zirconium copper selenide (Zr2CuSe4) (Fd-3m, no. 227), -0.5% biaxial strain in the (110) plane by GFN1-xTB (tight binding) -> density of electronic states g(E) within roughly 0.4 eV on either side of the Fermi level 0.863 states/eV per atom, E_strained − E_unstrained 0.279 meV per atom, average in-plane stress (tensile positive) -0.493 GPa
Zr4GeSb7 (Pm, no. 6), -0.8% biaxial strain in the (001) plane by LDA -> density of electronic states g(E) within roughly 0.4 eV on either side of the Fermi level 0.295 states/eV per atom